First-principles data

At the ωB97M-V//r²SCAN+rVV10 level, HCOOH adsorbed on chlorinated monoclinic HfO2(-111), with 2.3 terminal Cl and 6.9 bridging Cl per nm² (coverage 0.76 per nm², intact) (remark: not checked against measurements) shows a binding energy to the surface (negative if bound) of -0.50 eV.
At the DD-PBE0 on HSE06 geometries level, a hafnium–magnesium defect pair (Hf_Si–Mg_Si) in alpha-quartz SiO2 (P3221) (charge -1, spin 1/2, about C1 symmetry, nucleus: O with 1 Si at 1.58 Å and 1 Mg at 1.88 Å, 2.41 Å from the atom with the most spin) (remark: HSE06, which gave the structure, may spread the hole too far) shows an a_iso(¹⁷O) of -43.5 MHz, an anisotropic part b of the ¹⁷O hyperfine interaction (A∥ = a_iso + 2b) of -20.6 MHz, a CQ(¹⁷O) of 1.80 MHz and a N↑ − N↓ in the atom's Voronoi cell of 0.114 electrons.